Crystal, Space group, Functional, Remark, Result
CsKLi2S2, P4mm, DFT (PBEsol), -, average volume per atom 23.6 Å³/atom
SnPbGe2, P3m1, HSE06 hybrid DFT, -, enthalpy of formation 0.16 eV/atom
TaIrCo, P63/mmc, MACE-MPA-0 (machine-learned potential), -, arithmetic mean of the Voigt and Reuss shear moduli 133.1 GPa; VRH Young's modulus 350.6 GPa; elastic tensor component C11 508.1 GPa; elastic tensor component C12 254.7 GPa; elastic tensor component C13 188.0 GPa; elastic tensor component C33 598.8 GPa
BaMgSi3, I-4m2, PET-OMAD-S (machine-learned potential), doubtful: it relaxed to a cell whose proportions differ from the given one's by over 8%; without LO-TO splitting, highest optical phonon frequency at Γ 335 cm-1